Formula & System & Method & Remark & Result \\
\hline
clean Cu(111) & reaction RuCpEt(CO)2 → Ru(C5H5)(CO)2* + Et* (RuCpEt(CO)2 = dicarbonyl(cyclopentadienyl)(ethyl)ruthenium), at a gas pressure of 10 Pa, in a 0.88 nm² simulation cell & transition-state theory on rev-vdW-DF2//r2SCAN+rVV10 & this method missed its lab check on sticking probabilities; a lower path may exist; the product can fall back, so it assumes a further step that takes 1 s; the saddle may be that of another motion & log10 of the net rate per site in s⁻¹, ignoring competing reactions (150 °C) -4.6; log10 of the net rate per site in s⁻¹, ignoring competing reactions (250 °C) -3.8; log10 of the net rate per site in s⁻¹, ignoring competing reactions (350 °C) -4.5; log10 of the net rate per site in s⁻¹, ignoring competing reactions (450 °C) -5.6 \\
Si0.5Ge0.5(100) with Si–Ge dimers each carrying OH on the Si and H on the Ge, the OH alternating sides along the row & reaction Ge-H* + Ru(EtCp)2 → Ge-Ru(EtCp)* + EtCpH (Ru(EtCp)2 = bis(ethylcyclopentadienyl)ruthenium) at a full inhibitor layer of (dimethylamino)trimethylsilane (bound by SiMe3(NMe2) + H* → SiC3H9* + C2H7N; 3.3 per nm²), at a gas pressure of 10 Pa, in a 1.22 nm² simulation cell & transition-state theory on ωB97M-V//r2SCAN+rVV10 & not checked against measurements; a structure isn't fully relaxed; from a constrained structure, not a true saddle; one random arrangement of the alloy; the final products' energy is unknown; with estimated vibrations & log10 of the net rate per site in s⁻¹, ignoring competing reactions (150 °C) -74.1; log10 of the net rate per site in s⁻¹, ignoring competing reactions (250 °C) -60.1; log10 of the net rate per site in s⁻¹, ignoring competing reactions (350 °C) -50.6 \\
clean Ru(0001) & reaction Ru(tmm)(CO)3 → C7H5O3Ru* + H* (by C-H scission; Ru(tmm)(CO)3 = tricarbonyl(trimethylenemethane)ruthenium) at a full inhibitor layer of butanoic acid (bound by nPrCOOH → C4H7O2* + ½ H2; 6.3 per nm²), at a gas pressure of 10 Pa, in a 1.57 nm² simulation cell & transition-state theory on rev-vdW-DF2//r2SCAN+rVV10 & not checked against measurements; from a constrained structure, not a true saddle; the final products' energy is unknown; the inhibitors move aside, over an unknown barrier; with estimated vibrations & log10 of the net rate per site in s⁻¹, ignoring competing reactions (150 °C) -85.3; log10 of the net rate per site in s⁻¹, ignoring competing reactions (250 °C) -69.2; log10 of the net rate per site in s⁻¹, ignoring competing reactions (350 °C) -58.3 \\
amorphous HfO2 with 6.7 OH per nm² & reaction O-H* + HfCpCl3 → O-HfCl3* + CpH (HfCpCl3 = trichloro(cyclopentadienyl)hafnium) at a full inhibitor layer of acetylacetone (enol) (bound by Hacac + OH* → C5H7O2* + H2O; 3.3 per nm²), less one molecule per cell,, 1.19 nm² cell, gas at 10 Pa & transition-state theory on ωB97M-V//r2SCAN+rVV10 & not checked against measurements; one patch of a glass that a learned potential made; with estimated vibrations & log10 of the net rate per site in s⁻¹, ignoring competing reactions (150 °C) -12.7; log10 of the net rate per site in s⁻¹, ignoring competing reactions (250 °C) -10.6; log10 of the net rate per site in s⁻¹, ignoring competing reactions (350 °C) -9.2 \\